First-principles data

Rb2K2Se3S3 (Cm) was studied in PBE, where its formation energy equals -0.79 eV per atom.
Sr₂TiNbO₆ (#123) was studied in r²SCAN, where its formation energy equals -3.29 eV per atom.
ordered Ta₀.₂₅Nb₀.₇₅P (#25) was studied in SCAN (remark: doubtful: it includes the strain energy of another functional's geometry), where its formation energy equals -1.02 eV per atom.
Within PBEsol, LuBiAl₂O₆ (#123) is found to have a formation energy of -2.68 eV per atom.
Ta₃Ga₂ (#127) was studied in LDA (remark: doubtful: it includes the strain energy of another functional's geometry), where its formation energy equals -0.33 eV per atom.
ordered Mg₀.₂₅Cd₀.₃₇₅Zn₀.₃₇₅O (#156) was studied in SevenNet-0 (machine-learned potential), where its formation energy equals -1.57 eV per atom.
chalcopyrite CuAlTe₂ was studied in PET-OMAD-S+D3(BJ) (machine-learned potential), where its formation energy equals -0.18 eV per atom.
Within SevenNet-l3i5+D3(BJ) (machine-learned potential), LiCdN (#14) is found to have a formation energy of -0.02 eV per atom.
LiCu₃ (#139) was studied in PBEsol, where its formation energy equals -0.01 eV per atom.
Within revPBE+D3(BJ), CaHg2SnO5 (P3m1) (remark: doubtful: it includes the strain energy of another functional's geometry) is found to have a formation energy of -0.97 eV per atom.
Cr4CN3 (Pm-3m) was studied in MACE-MPA-0 (machine-learned potential) (remark: not the ground state), where its formation energy equals -0.33 eV per atom.
Ag2PbTiO4 (I-4m2) was studied in MACE-MPA-0 (machine-learned potential), where its formation energy equals -1.36 eV per atom.
MgZnAsCl (#156) was studied in PBEsol, where its formation energy equals -0.48 eV per atom.
RuCo4Si10 (I4/mmm) was studied in PET-OMat-S (machine-learned potential), where its formation energy equals -0.41 eV per atom.
Within SevenNet-0 (machine-learned potential), ordered In₀.₅Al₁.₅O₃ (#6) is found to have a formation energy of -2.46 eV per atom.
Sc₄BN₅ (#12) was studied in r2SCAN+rVV10, where its formation energy equals -1.41 eV per atom.